Calculations on H at an interstitial site in amorphous In-Ga-Sn oxide (In:Ga:Sn = 4:1:1 at. ratio) (mean across sites) with HSE06 (relaxed in HSE06) + transition-state theory with r2SCAN prefactors (remark: a learned potential made the glass; not checked against measurements) yield a log10(k/s⁻¹) for the lowest-barrier proton transfer between O atoms at 100 °C, q = +1 of 3.3, a log10(k/s⁻¹) for the lowest-barrier proton transfer between O atoms at 250 °C, q = +1 of 6.1 and a log10(k/s⁻¹) for the lowest-barrier proton transfer between O atoms at 400 °C, q = +1 of 7.7. Calculations on interstitial O in amorphous In-Ga-Zn oxide (In:Ga:Zn = 1:1:4) (mean over sites) with HSE06 + transition-state theory with r2SCAN prefactors (remark: a learned potential made the glass; not checked against measurements; it may sooner change its charge at most sites; a lower hop is often missed) yield a log10 of the lowest-barrier rate, s⁻¹, for relocating the O-O bond onto another O pair, charge state 0, T = 100 °C of -5.6, a log10 of the lowest-barrier rate, s⁻¹, for relocating the O-O bond onto another O pair, charge state 0, T = 250 °C of -0.2 and a log10 of the lowest-barrier rate, s⁻¹, for relocating the O-O bond onto another O pair, charge state 0, T = 400 °C of 2.8. With DD-PBE0 + transition-state theory with r2SCAN prefactors, we obtain for interstitial O in amorphous InGaZnO4 of low density (4.75 g/cm³) (mean over sites) (remark: a learned potential made the glass; not checked against measurements; a lower hop is often missed) a lg of the lowest-barrier migration-hop rate of the surplus oxide ion in s⁻¹, charge -2, at 100 °C of 2.7, a lg of the lowest-barrier migration-hop rate of the surplus oxide ion in s⁻¹, charge -2, at 250 °C of 5.7 and a lg of the lowest-barrier migration-hop rate of the surplus oxide ion in s⁻¹, charge -2, at 400 °C of 7.3. Calculations on interstitial molecular O2 in amorphous gallium zinc oxide (Ga:Zn = 1:5) (mean of void-adjacent sites) with HISS + transition-state theory with r2SCAN prefactors (remark: a learned potential made the glass; not checked against measurements; it may sooner change its charge at most sites; a lower hop is often missed; one hop doesn't show how mobile it is) yield a decimal logarithm of the lowest-barrier O2 hopping rate per second at 100 °C, charge 0 of -12.2, a decimal logarithm of the lowest-barrier O2 hopping rate per second at 250 °C, charge 0 of -5.1 and a decimal logarithm of the lowest-barrier O2 hopping rate per second at 400 °C, charge 0 of -1.2. With HSE06 + transition-state theory with r2SCAN prefactors, we obtain for F occupying the oxygen site in amorphous 1:2:1 In-Ga-Zn oxide (mean across sites) (remark: a learned potential made the glass; not checked against measurements; a lower hop is often missed; one hop doesn't show how mobile it is) a log10 of the F jump frequency per second via the lowest-barrier path, q = +1, at 100 °C of -10.9, a log10 of the F jump frequency per second via the lowest-barrier path, q = +1, at 250 °C of -4.0 and a log10 of the F jump frequency per second via the lowest-barrier path, q = +1, at 400 °C of -0.2. With HSE06 + transition-state theory with r2SCAN prefactors, we obtain for an O vacancy holding one H in amorphous In-Sc oxide (In:Sc = 5:1) (mean over sites) (remark: a learned potential made the glass; not checked against measurements; in r2SCAN it would probably ionise first at some sites) a log10(k/s⁻¹) for the lowest-barrier M–H → hydroxyl conversion at 100 °C, q = +1 of -5.8, a log10(k/s⁻¹) for the lowest-barrier M–H → hydroxyl conversion at 250 °C, q = +1 of -0.4 and a log10(k/s⁻¹) for the lowest-barrier M–H → hydroxyl conversion at 400 °C, q = +1 of 2.7. Calculations on O at an interstitial site in amorphous In-Ga-Zn oxide (In:Ga:Zn = 5:1:6 at. ratio) (mean across sites) with DD-PBE0 + transition-state theory with r2SCAN prefactors (remark: a learned potential made the glass; not checked against measurements; it may sooner change its charge at most sites; a lower hop is often missed) yield a log10 of the lowest-barrier rate, s⁻¹, for relocating the O-O bond onto another O pair, charge state 0, T = 100 °C of -6.8, a log10 of the lowest-barrier rate, s⁻¹, for relocating the O-O bond onto another O pair, charge state 0, T = 250 °C of -1.1 and a log10 of the lowest-barrier rate, s⁻¹, for relocating the O-O bond onto another O pair, charge state 0, T = 400 °C of 2.1. Calculations on the H_O centre in a-In2O3 computed in 150-atom cells (mean across sites) with HISS + transition-state theory with r2SCAN prefactors (remark: a learned potential made the glass; not checked against measurements; in r2SCAN it would probably ionise first at most sites) yield a log10(rate/s⁻¹) at T = 100 °C, metal-bound H hopping to another metal by the lowest-barrier path, charge +1 of -4.7, a log10(rate/s⁻¹) at T = 250 °C, metal-bound H hopping to another metal by the lowest-barrier path, charge +1 of 0.4 and a log10(rate/s⁻¹) at T = 400 °C, metal-bound H hopping to another metal by the lowest-barrier path, charge +1 of 3.2.